Calculated properties

compound & space group & case & theory & result \\
\hline
ordered Hg₀.₂₅Zn₀.₇₅Te & Pmn2₁ & at 300 K & r2SCAN+rVV10 & lattice heat conductivity 2.4 W/m·K; isotopically pure lattice thermal conductivity 2.4 W/m·K; polycrystalline lattice thermal conductivity (100 nm grain size) 1.4 W/m·K; thermal diffusivity due to phonons 1.8 mm²/s; constant-volume heat capacity 1.36 MJ/(m³ K); anharmonic phonon line width in % of frequency (heat-capacity-weighted average) 1.6 \\
α-NaAlO2 & R-3m & at 600 K & DFT (r2SCAN) & lattice heat conductivity 10 W/m·K; isotopically pure lattice thermal conductivity 10 W/m·K; polycrystalline lattice thermal conductivity (100 nm grain size) 8.9 W/m·K; thermal diffusivity due to phonons 2.6 mm²/s; constant-volume heat capacity 4.03 MJ/(m³ K); anharmonic phonon line width in % of frequency (heat-capacity-weighted average) 2.6 \\
Ba₃P₃N₇ & P2/c & at 300 K & DFT (r2SCAN) & lattice heat conductivity 6.3 W/m·K; isotopically pure lattice thermal conductivity 6.3 W/m·K; polycrystalline lattice thermal conductivity (100 nm grain size) 3.4 W/m·K; thermal diffusivity due to phonons 3.4 mm²/s; constant-volume heat capacity 1.83 MJ/(m³ K); anharmonic phonon line width in % of frequency (heat-capacity-weighted average) 1.1 \\
CaY₂Si₂S₈ & Cc & at 300 K & DFT (r2SCAN) & κ_L along a 0.54 W/m·K; lattice thermal conductivity κ_l in the b direction 0.54 W/m·K; phonon thermal conductivity parallel to c 0.70 W/m·K \\